[the Bethe-Salpeter equation for an X-ray absorption spectrum (on r2SCAN's bands)] SF4 in P-421m: Bethe–Salpeter S 1s photoabsorption cross section at the lowest-energy peak = 0.71 Mb
[the Bethe-Salpeter equation for an X-ray absorption spectrum (on r2SCAN's bands)] cubic zinc(II) sulfide: Bethe–Salpeter S 1s photoabsorption cross section at the lowest-energy peak = 0.31 Mb